Calculated properties

With r2SCAN, we obtain for a (100) slab of Fe-Pt-Pd-Ni compound FePtPd2Ni2 (space group C2, monoclinic) (4.3 Å thick) (remark: doubtful: it includes the strain energy of another functional's geometry) a γ_surf of 1.63 J m⁻².
Calculations on the (110) surface of KF (space group Fm-3m) (20.6 Å film) with PBE+D3(BJ) (remark: doubtful: it includes the strain energy of another functional's geometry) yield a γ_surf of 0.57 J m⁻².
With PBE, we obtain for the (010) surface of HfTiN2 (space group C2/m) (6.1 Å film) (remark: doubtful: it includes the strain energy of another functional's geometry) a γ_surf of 2.80 J m⁻².
With PBEsol, we obtain for a (100) slab of ruthenium nickel germanide RuNiGe2 (space group Pmn21, orthorhombic) (6.3 Å thick) a γ_surf of 1.86 J m⁻².